- Li2Tl (Cmcm), Cd substituting for Tl, 1 in 12: LDA (remark: doubtful: it includes the strain energy of another functional's geometry) ΔE_sub 0.24 eV
- MgScPtCu (F-43m), Ni substituting for Pt, 1 in 8: GAM ΔE_sub 1.26 eV